Simulation summary

Ni_2 on the (101) surface of α-cristobalite SiO2 bearing 4.9 F atoms per nm² (unreacted with the surface) was studied in GGA-PBEsol (remark: the same calculation in r2SCAN+rVV10 missed its lab check; rests on an intact structure that is metastable against reacting with the surface; the flat form isn't level), where its energy of the heaped or upright form less the flat-lying form equals 0.23 eV.

A surface Zn atom (bonded to 3 O, and to N of the adsorbate; 1.7 Å below the adsorbate-free surface's top heavy atom) beside intact adsorbed N2O on bare amorphous InGaZnO4 (coverage 0.86 per nm²) was studied in HSE06 ΔSCF on r2SCAN+rVV10 geometries (remark: its lab check passed, but had no case like this; one small patch, and a learned potential made the glass), where its ΔEB(Zn 2p3/2) relative to the substrate line equals 0.72 eV.

Within r2SCAN on r2SCAN+rVV10 geometries, a surface Hf atom (bonded to 6 O, and to O of the adsorbate; 1.6 Å below the adsorbate-free surface's top heavy atom) beside the adsorbed product of the step (O)2HfCl2* + H2O → (O)2HfCl(OH)* + HCl (earlier: HfCl4 binds at O-H and loses Cl as HCl, then the grafted group loses Cl as HCl to another O-H) on hydroxylated m-HfO2(-111) slab with 2.3 singly coordinated and 2.3 bridge-bonded OH groups per nm² of surface (coverage 0.76 per nm²) (remark: the product may have lower forms) is found to have an atoms-in-molecules (AIM) charge on Hf in the ground state of 2.65 e and a Bader charge on Hf in the core-hole state, including the charge of the hole of 2.79 e.